First-principles data

Within diffusion Monte Carlo on cohesion (with LDA's fixed nodes), double perovskite Sr$_{2}$YSbO$_{6}$ is found to have a DMC atomization energy per atom of 5.77 eV atom⁻¹. Within diffusion Monte Carlo on cohesion (with LDA's fixed nodes), SO$_{2}$F$_{2}$ [Fmm2] is found to have a DMC atomization energy per atom of 3.65 eV atom⁻¹. NiAs-type BaO [P6$_{3}$/mmc] was studied in diffusion Monte Carlo on cohesion (with LDA's fixed nodes), where its DMC atomization energy per atom equals 5.10 eV atom⁻¹. As measured, BaO (Fm-3m) has a cohesive energy of 5.15 eV per atom (from formation heats). (NH$_{4}$)$_{4}$P$_{4}$O$_{12}$ [Cmce] was studied in diffusion Monte Carlo on cohesion (with LDA's fixed nodes), where its DMC atomization energy per atom equals 4.25 eV atom⁻¹. Be$_{6}$P$_{3}$N [Ia-3] was studied in diffusion Monte Carlo on cohesion (with LDA's fixed nodes), where its DMC atomization energy per atom equals 3.81 eV atom⁻¹. T2-MgAl$_{2}$C$_{2}$ was studied in diffusion Monte Carlo on cohesion (with LDA's fixed nodes), where its DMC atomization energy per atom equals 4.93 eV atom⁻¹. AlAsO$_{4}$ [P3$_{1}$21] was studied in diffusion Monte Carlo on cohesion (with LDA's fixed nodes), where its DMC atomization energy per atom equals 5.25 eV atom⁻¹. B$_{4}$C [Cm] was studied in diffusion Monte Carlo on cohesion (with LDA's fixed nodes), where its DMC atomization energy per atom equals 6.49 eV atom⁻¹. In the lab, B4C (rhombohedral, R-3m) shows a cohesive energy of 6.36 eV per atom (atomization energy from thermochemical data at 298 K). Within diffusion Monte Carlo on cohesion (with LDA's fixed nodes), Cs4(CN)I3 [Cm] is found to have a DMC atomization energy per atom of 3.53 eV atom⁻¹. Within diffusion Monte Carlo on cohesion (with LDA's fixed nodes), BeB$_{2}$ [F-43m] is found to have a DMC atomization energy per atom of 5.09 eV atom⁻¹. Within diffusion Monte Carlo on cohesion (with LDA's fixed nodes), ScBe$_{2}$CN [P3m1] is found to have a DMC atomization energy per atom of 5.55 eV atom⁻¹. Be$_{4}$As$_{2}$S [P3m1] was studied in diffusion Monte Carlo on cohesion (with LDA's fixed nodes), where its DMC atomization energy per atom equals 3.57 eV atom⁻¹.